Computed values

Compound	Symmetry	Case	Functional	Remark	Result	measured
BiSbAs₂SeTe₅	Cm	-	PET-MAD-S 1.6+D3(BJ) (machine-learned potential)	-	max. Γ phonon freq. (computed cell) 197.0 cm-1; mixing energy relative to BiSb₃SeTe₅ and BiAs₃SeTe₅ in the Cm structure 18.05 meV atom⁻¹	-
Hf3ZrO8	Amm2	Y substituting for Hf (site 1 of 2), 1 in 6	DFT (PBEsol)	doubtful: it includes the strain energy of another functional's geometry	substitutional energy 2.35 eV	-
W₂Mo₂S₇Se	Cm	Sb_W (site 2 of 2), 1 out of 4	MACE-MPA-0+D3(BJ) (machine-learned potential)	-	substitutional energy 4.69 eV	-
α-tin monosulfide (110) surface	Pnma	film 7.6 angstroms in thickness	MS2	-	CBM depth below vacuum 4.11 eV	SnS (Pnma): electron affinity = 3.65 eV (single crystal, 300 K, XPS and IPES)
PtCoO2	R-3m	(11-20) surface, 8.4 Å film	DFT-LDA	doubtful: it includes the strain energy of another functional's geometry	γ_surf 2.27 J/m2	-
WMoTe4	Pmma	-	DFT-LDA	-	bulk modulus K 52 GPa	-
LiAg₂ (001) surface	P2/m	film 13.5 angstroms in thickness	PBE+D3	-	theoretical band gap 0.00 eV	-
TaNb₂WRu₂	P4mm	Bi_Ta, 1 out of 4	DFT (PBEsol)	-	D(E) averaged from about 0.4 eV below to about 0.4 eV above EF 0.832 states/eV per atom	-